Formula; Space group; Case; Functional; Remark; Result
α-quartz SiO2(10-10) with 7.6 vicinal silanols per nm²; -; "etch step (*O)SiF3 + HF(g) + NH3(g) → *OH + NH3(g) + SiF4(g) (HF breaking the last Si-O back bond, with NH3 as the proton's relay; once the site has reacted with 2 HF), 1.31 nm² cell"; HSE06-D3(BJ)//r2SCAN+rVV10; "r2SCAN+rVV10 missed its lab check on barriers; a higher saddle may lie on the way; a proton is already shared or passed in the adsorbed state"; reaction barrier measured from the adsorbed initial state 1.54 eV
low-density amorphous InGaZnO4 (4.75 g/cm³); -; "O atom (bonded to 2 In, 1 Ga and 1 Zn; 3.38 Å from the defect) at an O vacancy (charge +2; the missing O was bonded to 1 In and 3 Zn; nearest metals Zn at 2.0 Å, Zn at 2.5 Å, In at 2.5 Å, Zn at 2.9 Å and Zn at 3.2 Å)"; r²SCAN; "not checked against measurements; a learned potential made the glass; without the cell's charged background, about 0.2 eV higher per unit of positive charge; with the core hole its sign may differ"; "initial-state ΔBE(O 1s) vs. the O mean in the defect-free film 1.06 eV; initial-state contribution to the O 1s binding energy shift, referenced to the same atom with no defect present 0.12 eV"
a-InGaZnO (In:Ga:Zn = 3:2:1); -; "O atom (bonded to 3 In and 1 Zn; 3.34 Å from the defect) at an O vacancy holding one H (charge -1; as H on metal; the missing O was bonded to 4 In; nearest metals In at 1.9 Å, In at 2.1 Å, In at 2.4 Å, In at 2.9 Å and Ga at 3.5 Å)"; LAK on r2SCAN geometries; "such values missed their lab check; a learned potential made the glass; it may ionize in a larger cell; metals trap two of the electrons, and in HSE06 such forms are almost never as stable as charge +1"; ¹⁷O NMR quadrupolar coupling parameter C_Q 0.89 MHz
bixbyite In2O3; Ia-3; Ge on In's site next to Mg on In's site, charge +1, spin 1/2, on the In site with 6 O at a mean 2.18 Å and the In site with 6 O at a mean 2.19 Å, about C1 symmetry, nucleus: In with 6 O at 2.14 to 2.27 Å, 4.59 Å from the atom with the most spin; HSE06; "a lower, rearranged state exists; the isotropic part lacks core polarization"; "Fermi contact hyperfine parameter a of ¹¹⁵In -63.6 MHz; axial component of the ¹¹⁵In hyperfine tensor, (A∥ − a_iso)/2 3.66 MHz"
cubic boron nitride; -; Ge interstitial (Ge_i), in the lowest form on its migration path; r²SCAN; "a rival form or path lies close; not checked against measurements"; "charge-state +2 relaxation volume, Fermi level pinned to the valence band edge 21.3 Å^3; relaxation volume in charge state +2 with the Fermi level at the conduction band minimum 22.3 Å^3"
single carbon atom on the (100) face of gold; -; -; transition-state theory on r2SCAN+rVV10; this method missed its lab check on barriers; "rate constant k_hop(25 °C) per path, easiest direction 190 s⁻¹; rate constant k_hop(100 °C) per path, easiest direction 24000 s⁻¹; rate constant k_hop(250 °C) per path, easiest direction 5.7e+06 s⁻¹; rate constant k_hop(400 °C) per path, easiest direction 1.2e+08 s⁻¹"
single Ru adatom at a square-microfacet (A-type) step on Ru(0001) with Co occupying every third site along its edge; -; -; PBEsol; "the same calculation in r2SCAN+rVV10 missed its lab check on barriers; functionals disagree on its spin; the added element's arrangement is assumed"; "upper-terrace diffusion barrier (hopping) 0.692 eV; step-descent barrier by hopping, from the upper step edge 1.007 eV; additional step-edge barrier for hopping down, taken as descent saddle energy minus terrace saddle energy 0.496 eV; Ehrlich–Schwoebel barrier for exchange (step-descent saddle energy minus terrace saddle energy) 0.167 eV"
silicon vacancy (V_Si) in the vicinity of the Si(001)-Si2N2O interface; -; 0.9 Å into the Si from interface 2, at a site bonded to 1 N + 1 O + 2 Si; HSE06; "one site in one model; the carrier is trapped on other atoms nearby; a broken-symmetry spin state; this method missed its lab check"; "thermodynamic transition level ε(0/-1) relative to the Si valence band maximum 0.79 eV; thermodynamic transition level (0/-1), energy below the conduction band minimum of Si 0.34 eV; (0/-1) charge transition level above the VBM of amorphous Si2N2O 2.57 eV; energy from the 0/-1 transition level up to the amorphous Si2N2O CBM 2.44 eV"
Si2H6 on Si-terminated NbSi2(10-12) with 3.9 preadsorbed N(CH3)2 per nm²; -; 1.53 nm² cell; r2SCAN+rVV10//rev-vdW-DF2; a rough estimate, and no saddle; E_pen through the adlayer (relative to the gas phase) 0.03 eV
clean ZrN(100); -; ordered monolayer of the phosphonic acid C4H11O3P (R-PO(OH)2 → RPO3H* + ½ H2, R = butyl), 3.18 molecules per nm², 1 per cell; optB88-vdW on rev-vdW-DF2 geometries; "this kind of calculation missed its lab check; such changes were mostly too negative; noisy by about 0.05 eV"; work function change upon coating 0.26 eV
NH3-mediated Si–O bond hydrolysis in Si(OH)F2–OSi(OH)3 (SiO2 cluster model) in water; -; 3 further explicit waters, etchant at 1 mol/L, associative path; LC-ωPBE-D3(BJ)/SMD//B3LYP-D4; "this method missed its lab check; the change with temperature is unreliable"; base-10 logarithm of the per-bond Eyring rate in s⁻¹ at 80 °C and an etchant concentration of 1 mol L⁻¹ 4.4
a-InGaZnO (In:Ga:Zn = 1:1:4); -; Zn atom (bonded to 4 O at 1.95 to 2.07 Å), defect-free, quenched sample 5; LAK on r2SCAN geometries; "such values missed their lab check; a learned potential made the glass; the sign means little, as η is near 1"; zinc-67 quadrupolar coupling C_Q -15.7 MHz
bond-breaking step HCOOH* → HCOO* + hydrogen adatom on iridium (111) with a preadsorbed CH2CHCH2 density of 2.9 nm⁻²; -; 1.03 nm² cell; rev-vdW-DF2; -; "transition-state O–H bond length for the bond being broken 1.33 angstrom; magnitude of the imaginary vibrational wavenumber at the saddle point, slab kept rigid 761 cm-1; net Bader charge of the adsorbate at the transition state -0.27 e; ΔZPE‡ (forward) -0.15 eV"
3R-MoS2; R3m; interstitial Pt; HSE06; "a lower state may be missing; a further charge may be stable; this method missed its lab check"; only stable charge state 0.00 e
Hf on Si's site near the interface of monoclinic HfO2(001) on amorphous SiO2; -; 1.6 Å into the amorphous SiO2 from interface 2, at a site bonded to 4 O; HSE06; "one site in one model; its depth differs with its charge"; "spin-only total magnetic moment of the supercell, charge state +1 1 μ_B; shortest bond distance from the Hf atom, to a neighbouring O, charge state +1 1.866 angstrom; intrinsic atomic orbital charge, Hf atom, q = +1 1.71 e; highest Hirshfeld atomic spin density, on O, q = +1 0.86 μ_B"
gas-phase reaction Rh(Me-amd)3 + H2 → RhH(Me-amd)2 + HMe-amd; -; Me-amd: N,N'-dimethylacetamidinato; ωB97M-V//PBE0-D3(BJ); not checked against measurements; "reaction Gibbs free energy at 500 K and 1 bar -6 kJ/mol; reaction Gibbs free energy at 700 K and 1 bar -22 kJ/mol"